DFT results

formula, space group, case, theory, remark, result
MgSc3O, "Pm-3m, no. 221", +3% [110]/[001] shear strain, PBEsol, -, density of states within about 0.2 eV of the Fermi level 0.565 states/eV per atom; energy relative to the unstrained cell 3.779 meV/atom; shear stress 2.288 GPa
ZrRh2Ga, "I4/mmm, no. 139", -, HISS, -, density of states within about 0.2 eV of the Fermi level 0.196 states/eV per atom; mean Fermi velocity 9.006 10⁵ m/s
Cr2Ir, Cmcm, +3.38% shear strain between [100] and [010], WC, -, density of states within about 0.2 eV of the Fermi level 1.188 states/eV per atom
LaAgCuZn3, "P-6m2, no. 187", -, LDA, -, density of states within about 0.2 eV of the Fermi level 0.511 states/eV per atom
Sr2PdAgP2, "P-6m2, no. 187", -, SCAN, -, density of states within about 0.2 eV of the Fermi level 0.208 states/eV per atom
YNiInSi2, "I-4m2, no. 119", -, r2SCAN, -, density of states within about 0.2 eV of the Fermi level 0.392 states/eV per atom
WC-type ruthenium monoboride, -, +1.2% biaxial strain parallel to (11-20), rev-vdW-DF2, -, "density of states within about 0.2 eV of the Fermi level 0.283 states/eV per atom; mean Fermi velocity 6.460 10⁵ m/s; energy relative to the unstrained cell 6.116 meV/atom; mean in-plane stress, positive in tension 7.904 GPa"
LaFeGa5, "P4/mmm, no. 123", in the unit cell of ScFeGa5, PBEsol, -, density of states within about 0.2 eV of the Fermi level 0.439 states/eV per atom
SrFe2PAs, "I4mm, no. 107", -, LDA, -, density of states within about 0.2 eV of the Fermi level 0.527 states/eV per atom
W3Mn, "Cmmm, no. 65", -, LDA, -, density of states within about 0.2 eV of the Fermi level 0.746 states/eV per atom; mean Fermi velocity 4.295 10⁵ m/s; spin polarisation near the Fermi level 34.82 %; largest spin moment on one atom 1.611 μB
CaAg3Ga2, "Cmmm, no. 65", +1% biaxial strain parallel to (001), rev-vdW-DF2, -, "density of states within about 0.2 eV of the Fermi level 0.359 states/eV per atom; energy relative to the unstrained cell 1.595 meV/atom; mean in-plane stress, positive in tension 1.176 GPa"
CaSi3Ge, Fmm2, -, r2SCAN, doubtful: it relaxed to a cell whose proportions differ from the given one's by over 8%, "density of states within about 0.2 eV of the Fermi level 0.316 states/eV per atom; Drude plasma energy (mean over directions) 6.678 eV; resistivity times mean free path, ρλ (mean over directions) 12.79 10⁻¹⁶ Ω m²"
LaRh2B2C, "I4/mmm, no. 139", -, r2SCAN, -, density of states within about 0.2 eV of the Fermi level 0.337 states/eV per atom
LaPdGaZn, "R3m, no. 160", -, HISS, -, density of states within about 0.2 eV of the Fermi level 0.680 states/eV per atom; mean Fermi velocity 4.764 10⁵ m/s
TaVW2, "Imm2, no. 44", -, rev-vdW-DF2, -, density of states within about 0.2 eV of the Fermi level 0.790 states/eV per atom; mean Fermi velocity 4.878 10⁵ m/s
V3Al, "Cmmm, no. 65", -, r2SCAN, -, "density of states within about 0.2 eV of the Fermi level 1.154 states/eV per atom; mean Fermi velocity 2.780 10⁵ m/s; Drude plasma energy (mean over directions) 4.910 eV; resistivity times mean free path, ρλ (mean over directions) 7.300 10⁻¹⁶ Ω m²"